formula	symmetry	theory	remark	enthalpy of mixing ΔH_mix from the Fm-3m end members MgTl2ZnF6 and MgIn2ZnF6 [meV per atom]
MgTlInZnF6	F-43m, No. 216	WC	doubtful: it includes the strain energy of another functional's geometry	-0.139